Si2H6 on O/Ru(0001) at an O precoverage of 11.8 atoms/nm², in-plane cell area 1.02 nm² / rev-vdW-DF2 (remark: it may split as it lands) / shortest adsorbate-to-substrate H–Ru bond distance 1.77 Å / maximum Si-H bond length within the adsorbate 1.58 Å / Si-Si bond length of the adsorbed species 2.35 Å